First-principles data

crystal; case; functional; remark; result
clean p(2×2)-reconstructed Ge(100) surface with asymmetric dimers; reaction Si3H8 → SiH(SiH3)2* + H*, 1.28 nm² surface unit cell, gas-phase pressure of 10 Pa; transition-state theory on HSE06-D3(BJ)//r²SCAN+rVV10; "r2SCAN+rVV10 missed its lab check on sticking probabilities; a lower path may exist"; "log10 of the net turnover frequency in s⁻¹ at 150 °C, neglecting competing reactions 4.0; log10 of the net turnover frequency in s⁻¹ at 250 °C, neglecting competing reactions 3.2; log10 of the net turnover frequency in s⁻¹ at 350 °C, neglecting competing reactions 2.6; log10 of the net turnover frequency in s⁻¹ at 450 °C, neglecting competing reactions 2.0"
bare Cu(111); "reaction [C4H7O2]* + HfCp(NMe2)3 → NMe2* + [C4H7O2]Hf(C5H5)(NMe2)2* (HfCp(NMe2)3 = (cyclopentadienyl)tris(dimethylamido)hafnium) at a full inhibitor layer of butanoic acid (bound by nPrCOOH → C4H7O2* + ½ H2; 6.1 per nm²), less one molecule per cell,, 1.48 nm² cell, gas at 10 Pa"; transition-state theory on optB88-vdW//r²SCAN+rVV10; "not checked against measurements; a structure isn't fully relaxed; a surface atom is drawn up, over an unknown barrier; from a constrained structure, not a true saddle; the final products' energy is unknown; with estimated vibrations"; "log10 of the net turnover frequency in s⁻¹ at 150 °C, neglecting competing reactions -35.9; log10 of the net turnover frequency in s⁻¹ at 250 °C, neglecting competing reactions -29.6; log10 of the net turnover frequency in s⁻¹ at 350 °C, neglecting competing reactions -25.2"
clean (110) facet of W; "reaction TaCl5 → TaCl4* + Cl* at a full inhibitor layer of aniline (bound by aniline → C6H6N* + ½ H2; 2.7 per nm²), less one molecule per cell,, 1.48 nm² surface unit cell, gas-phase pressure of 10 Pa"; transition-state theory on optB88-vdW//r²SCAN+rVV10; "not checked against measurements; the product can fall back, so it assumes a further step that takes 1 s; with estimated vibrations"; "log10 of the net turnover frequency in s⁻¹ at 250 °C, neglecting competing reactions -6.0; log10 of the net turnover frequency in s⁻¹ at 400 °C, neglecting competing reactions -4.7; log10 of the net turnover frequency in s⁻¹ at 550 °C, neglecting competing reactions -3.8"
clean TiN(100); "reaction [C6H5N]H* + LaCp3 → [C6H5N]La(C5H5)2* + CpH (LaCp3 = tris(cyclopentadienyl)lanthanum) at a full inhibitor layer of aniline (bound by aniline → C6H6N* + ½ H2; 4.5 per nm²), less one molecule per cell,, 1.78 nm² surface unit cell, gas-phase pressure of 10 Pa"; transition-state theory on optB88-vdW//r²SCAN+rVV10; "not checked against measurements; from a constrained structure, not a true saddle; the final products' energy is unknown; with estimated vibrations"; "log10 of the net turnover frequency in s⁻¹ at 150 °C, neglecting competing reactions -22.0; log10 of the net turnover frequency in s⁻¹ at 250 °C, neglecting competing reactions -17.9; log10 of the net turnover frequency in s⁻¹ at 350 °C, neglecting competing reactions -15.1"